First-principles data

With r²SCAN, we obtain for a chlorine dopant on a selenium site in ordered CdSe0.125Te0.875 (space group P3m1) (1 in 4) an a of 4.617 Å, a c-axis length of 30.07 Å, an average bond length at the dopant site (4 nearest neighbors) of 2.880 Å and a relative change in volume per atom of 0.727 %.
With SevenNet-l3i5 (machine-learned potential), we obtain for Ca2Fe2Ge2N (space group C2/m) an atomic volume of 16.7 A^3/atom.